crystal; symmetry; case; method; remark; result
InAl₂; #139; at 4 gigapascals; PBE; without LO-TO splitting; highest zone-center phonon frequency 284 cm⁻¹
Cd₄Zn₂S₃Se₃; #156; -; Stillinger-Weber (force field); -; volume 24.5 Å³ per atom